{"compound": "Al2O3(0001) (α phase, clean surface)", "system": "intact adsorbed ZrCp(NMe2)3, areal coverage of 0.73 per square nanometer", "method": "r²SCAN on r²SCAN+rVV10 geometries", "remark": "partly dissociated, with a bond stretched by over 18%; at best metastable, as a reacted form is lower", "ΔE_vac relative to the adsorbate-free surface [eV]": -0.55}
{"compound": "amorphous SiO2 with 4.1 OH per nm²", "system": "adsorbed product of the step O-H* + Si(nPr)Cl3 → O-SiCl3* + C3H8, coverage 0.69 per nm²", "method": "r²SCAN on r²SCAN+rVV10 geometries", "remark": "one small patch, and a learned potential made the glass; the surface is metastable, as it has a lower form; the product may have lower forms", "ΔE_vac relative to the adsorbate-free surface [eV]": 0.22}